First-principles data

InGaZnO4 with an amorphous structure, O atom (bonded to 1 In, 1 Ga and 2 Zn; 3.39 Å from the defect) at an O vacancy (charge +2; the missing O was bonded to 2 Ga and 1 Zn; nearest metals Ga at 2.3 Å, Zn at 2.6 Å, Ga at 3.0 Å, Ga at 3.4 Å and Zn at 3.4 Å); r2SCAN (remark: not checked against measurements; a learned potential made the glass; without the cell's charged background, about 0.2 eV higher per unit of positive charge; with the core hole its sign may differ); ΔE_B(O 1s, initial state) with respect to the pristine-film O average 0.01 eV; defect-induced initial-state shift in the O 1s binding energy of the same atom 0.05 eV